Simulation summary

| Crystal | System | Method | Remark | Last normal stress before it first gives way [GPa] |
|---|---|---|---|---|
| Th substituting for Ir at the Σ9 (221)[1-10] symmetric tilt grain boundary in fcc Ir | one Th atom per 0.45 nm² of boundary, pulled along its normal at 0 K with the lateral lattice held, 76-site bicrystal 5.4 Å across at its narrowest with boundaries 13 Å apart | RPBE | not checked against measurements | 14.4 |